Computed values

tetragonal SrTiO3 (I4/mcm), Cd on Ti's site, net spin 0 μB at charge 0 and 1 μB at charge -1 / DD-r2SCAN (remark: one charge is never the lowest (negative U); depends on the cell's size; may include a distortion of the host itself; such values missed their lab check) / effective harmonic phonon energy of the q = 0 potential energy curve in the 0/-1 configuration coordinate diagram: 40 meV / effective harmonic phonon energy of the q = -1 potential energy curve in the 0/-1 configuration coordinate diagram: 22 meV
monoclinic zirconium oxide (P21/c, no. 14), Sr on the Zr site, μ_tot(q = 0) = 0 μB, μ_tot(q = -1) = 1 μB, q = -1 in a metastable atomic configuration / HISS (remark: one charge is never the lowest (negative U); one vibration describes it poorly; such values missed their lab check) / effective harmonic phonon energy of the q = 0 potential energy curve in the 0/-1 configuration coordinate diagram: 75 meV / S_HR in charge state -1, from the geometry of charge state 0: 97 / effective harmonic phonon energy of the q = -1 potential energy curve in the 0/-1 configuration coordinate diagram: 40 meV
zircon (ZrSiO4), Zr monovacancy, M_tot = 1 μ_B at q = +1, M_tot = 0 μ_B at q = 0 / r2SCAN (remark: the spin is unsure; such values missed their lab check) / effective harmonic phonon energy of the q = +1 potential energy curve in the +1/0 configuration coordinate diagram: 34 meV / reorganization energy in charge state 0, from the optimized geometry of charge state +1: 1.17 eV / S_HR in charge state 0, from the geometry of charge state +1: 21 / effective harmonic phonon energy of the q = 0 potential energy curve in the +1/0 configuration coordinate diagram: 50 meV / full width at half maximum of the emission band at 0 K for electron capture at charge +1: 0.64 eV
rutile TiO2 (P42/mnm), Ru on Ti's site, net spin 1 μB at charge +3 and 2 μB at charge +2 / r2SCAN (remark: depends on the cell's size; such values missed their lab check) / effective harmonic phonon energy of the q = +3 potential energy curve in the +3/+2 configuration coordinate diagram: 23 meV / reorganization energy in charge state +2, from the optimized geometry of charge state +3: 0.58 eV / S_HR in charge state +2, from the geometry of charge state +3: 16 / effective harmonic phonon energy of the q = +2 potential energy curve in the +3/+2 configuration coordinate diagram: 24 meV / full width at half maximum of the emission band at 0 K for electron capture at charge +3: 0.42 eV
diamond-cubic germanium, substitutional Sn impurity adjacent to a substitutional S impurity, M_tot = 1 μ_B at q = +1, M_tot = 0 μ_B at q = 0 / HSE06 (remark: it has rearranged away from the named sites; one vibration describes it poorly; such values missed their lab check) / effective harmonic phonon energy of the q = +1 potential energy curve in the +1/0 configuration coordinate diagram: 16 meV / S_HR in charge state 0, from the geometry of charge state +1: 9.6 / effective harmonic phonon energy of the q = 0 potential energy curve in the +1/0 configuration coordinate diagram: 15 meV
hafnium zirconate (Pc, no. 7), O self-interstitial, μ_tot(q = +2) = 0 μB, μ_tot(q = +1) = 1 μB, q = +2 in a metastable atomic configuration / DD-r2SCAN (remark: one charge is never the lowest (negative U); one vibration describes it poorly; such values missed their lab check) / effective harmonic phonon energy of the q = +2 potential energy curve in the +2/+1 configuration coordinate diagram: 59 meV / S_HR in charge state +1, from the geometry of charge state +2: 150 / effective harmonic phonon energy of the q = +1 potential energy curve in the +2/+1 configuration coordinate diagram: 29 meV / full width at half maximum of the emission band at 0 K for electron capture at charge +2: 1.02 eV
hexagonal lanthanum(III) oxide, C on the La site, M_tot = 2 μ_B at q = +3, M_tot = 1 μ_B at q = +2 / HSE06 (remark: the same atoms are lower as another defect; such values missed their lab check) / effective harmonic phonon energy of the q = +3 potential energy curve in the +3/+2 configuration coordinate diagram: 22 meV / reorganization energy in charge state +2, from the optimized geometry of charge state +3: 1.21 eV / S_HR in charge state +2, from the geometry of charge state +3: 41 / effective harmonic phonon energy of the q = +2 potential energy curve in the +3/+2 configuration coordinate diagram: 25 meV / full width at half maximum of the emission band at 0 K for electron capture at charge +3: 0.48 eV
zinc-blende gallium monoarsenide (F-43m, no. 216), As monovacancy adjacent to N on the As site, μ_tot(q = 0) = 1 μB, μ_tot(q = -1) = 0 μB, q = 0 in a metastable atomic configuration / DD-r2SCAN (remark: one charge is never the lowest (negative U); one vibration describes it poorly; such values missed their lab check) / effective harmonic phonon energy of the q = 0 potential energy curve in the 0/-1 configuration coordinate diagram: 10 meV / S_HR in charge state -1, from the geometry of charge state 0: 44 / effective harmonic phonon energy of the q = -1 potential energy curve in the 0/-1 configuration coordinate diagram: 12 meV
magnesium monoxide (Fm-3m, no. 225), N on the O site, M_tot = 0 μ_B at q = +3, M_tot = 1 μ_B at q = +2 / r2SCAN (remark: it has rearranged away from the named sites; the spin is unsure; one charge is never the lowest (negative U); one vibration describes it poorly; one charge would lose its carrier to a band; such values missed their lab check) / effective harmonic phonon energy of the q = +3 potential energy curve in the +3/+2 configuration coordinate diagram: 64 meV / S_HR in charge state +2, from the geometry of charge state +3: 100 / effective harmonic phonon energy of the q = +2 potential energy curve in the +3/+2 configuration coordinate diagram: 41 meV
β-trisilicon tetranitride (P63/m, no. 176), N monovacancy adjacent to B on the Si site, N site with Si coordination number 3 and average bond distance 1.73 Å, supercell moment 1 μB for charge +1, 0 μB for charge 0 / HSE06 (remark: one charge is never the lowest (negative U); such values missed their lab check) / effective harmonic phonon energy of the q = +1 potential energy curve in the +1/0 configuration coordinate diagram: 34 meV / reorganization energy in charge state 0, from the optimized geometry of charge state +1: 1.71 eV / S_HR in charge state 0, from the geometry of charge state +1: 34 / effective harmonic phonon energy of the q = 0 potential energy curve in the +1/0 configuration coordinate diagram: 47 meV / full width at half maximum of the emission band at 0 K for electron capture at charge +1: 0.67 eV
quartz (silicon(IV) oxide) (P3221, no. 154), Ge on the Si site adjacent to C on the Si site, M_tot = 1 μ_B at q = +1, M_tot = 0 μ_B at q = 0 / HSE06 (remark: one vibration describes it poorly; such values missed their lab check) / effective harmonic phonon energy of the q = +1 potential energy curve in the +1/0 configuration coordinate diagram: 27 meV / S_HR in charge state 0, from the geometry of charge state +1: 41 / effective harmonic phonon energy of the q = 0 potential energy curve in the +1/0 configuration coordinate diagram: 69 meV / full width at half maximum of the emission band at 0 K for electron capture at charge +1: 0.55 eV
baddeleyite-type hafnium dioxide, interstitial F adjacent to Ca on the Hf site, μ_tot(q = -2) = 1 μB, μ_tot(q = -3) = 0 μB, q = -2 in a metastable atomic configuration / HSE06 (remark: one charge is never the lowest (negative U); such values missed their lab check) / effective harmonic phonon energy of the q = -2 potential energy curve in the -2/-3 configuration coordinate diagram: 30 meV / reorganization energy in charge state -3, from the optimized geometry of charge state -2: 1.75 eV / S_HR in charge state -3, from the geometry of charge state -2: 49 / effective harmonic phonon energy of the q = -3 potential energy curve in the -2/-3 configuration coordinate diagram: 32 meV / full width at half maximum of the emission band at 0 K for electron capture at charge -2: 0.64 eV
sphalerite-type cadmium(II) telluride, Ru on the Cd site, μ_tot(q = +1) = 3 μB, μ_tot(q = 0) = 4 μB, q = +1 in a metastable atomic configuration / DD-r2SCAN (remark: a lower electronic state was found; such values missed their lab check) / effective harmonic phonon energy of the q = +1 potential energy curve in the +1/0 configuration coordinate diagram: 7 meV / reorganization energy in charge state 0, from the optimized geometry of charge state +1: 0.28 eV / S_HR in charge state 0, from the geometry of charge state +1: 31 / effective harmonic phonon energy of the q = 0 potential energy curve in the +1/0 configuration coordinate diagram: 8 meV / full width at half maximum of the emission band at 0 K for electron capture at charge +1: 0.13 eV
wurtzite GaN (P63mc), Al on Ga's site next to P on N's site, net spin 1 μB at charge +1 and 0 μB at charge 0 / DD-r2SCAN (remark: the pair isn't bound at some charges; such values missed their lab check) / effective harmonic phonon energy of the q = +1 potential energy curve in the +1/0 configuration coordinate diagram: 35 meV / reorganization energy in charge state 0, from the optimized geometry of charge state +1: 0.48 eV / S_HR in charge state 0, from the geometry of charge state +1: 9.6 / effective harmonic phonon energy of the q = 0 potential energy curve in the +1/0 configuration coordinate diagram: 42 meV / full width at half maximum of the emission band at 0 K for electron capture at charge +1: 0.40 eV